Computed values

When cubic CsO4Cl in F-43m (+0.5% uniaxial strain along [110]) is calculated with r²SCAN (remark: doubtful), the directionally averaged hole effective mass (harmonic mean) is 3.634 m₀.
When Li4SiO4 in Cmcm is calculated with PBE, the directionally averaged hole effective mass (harmonic mean) is 2.688 m₀.
When ordered Ga0.25Al0.75N in P-43m (shear strain of +5.4% between the [001] and [110] directions) is calculated with LDA, the directionally averaged hole effective mass (harmonic mean) is 0.706 m₀, the strain energy per atom is 17.00 meV/atom and the σ_shear is 9.676 GPa.
We ran PBE on ordered Ge0.5Si0.5O2 in C2221 (uniaxial [001] strain of +1%) and found that its directionally averaged hole effective mass (harmonic mean) is 2.646 m₀.
We ran PBEsol on ordered W0.5Mo0.5O3 in Cmm2 (uniaxial [001] strain of -3%) and found that its directionally averaged hole effective mass (harmonic mean) is 1.643 m₀, its strain energy per atom is 3.410 meV/atom and its uniaxial normal stress (compression negative) is -2.264 GPa.
When ordered GeS0.5Se0.5 in Pmn21 is calculated with LAK, the directionally averaged hole effective mass (harmonic mean) is 0.307 m₀.
We ran rSCAN on YNbO4 (yttrium niobium oxide) in Cmmm and found that its directionally averaged hole effective mass (harmonic mean) is 2.296 m₀.
When ordered Ga0.25Al0.75As0.75Sb0.25 in Imm2 is calculated with PBEsol (remark: doubtful: the gap is so narrow that the bands may be inverted), the directionally averaged hole effective mass (harmonic mean) is 0.174 m₀.
When a 2D sheet of InS (indium sulfide) (+1.5% in-plane uniaxial strain perpendicular to the shortest lattice vector, other dimensions fixed) is calculated with PBE (remark: doubtful), the directionally averaged hole effective mass (harmonic mean) is 3.225 m₀.
We ran optB88-vdW on Lu2C2O7 in C2/m (remark: doubtful) and found that its directionally averaged hole effective mass (harmonic mean) is 2.041 m₀.
We ran PBEsol on AlNbO4 (aluminum niobium oxide) in Pbcn (+1.2% equibiaxial strain in (001)) and found that its directionally averaged hole effective mass (harmonic mean) is 1.459 m₀, its strain energy per atom is 3.547 meV/atom and its average in-plane stress (σxx + σyy)/2 (tensile > 0) is 4.663 GPa.
We ran r2SCAN+rVV10 on Ta3VO10 in Amm2 and found that its directionally averaged hole effective mass (harmonic mean) is 2.762 m₀.